Calculated properties

Crystal & System & Functional & Remark & ¹⁷O quadrupole coupling constant (C_Q) [MHz] \\
\hline
amorphous form of InGaZnO$_{4}$ & O atom (bonded to 4 In; 2.92 Å from the defect) at an O vacancy holding two H (charge 0; as two H on metals; the missing O was bonded to 3 In and 1 Zn; nearest metals In at 2.1 Å, In at 2.3 Å, Zn at 2.3 Å, In at 2.4 Å and Zn at 2.9 Å) & HSE06 on r²SCAN geometries & such values missed their lab check; a learned potential made the glass; includes a lasting rearrangement of the glass & 2.70 \\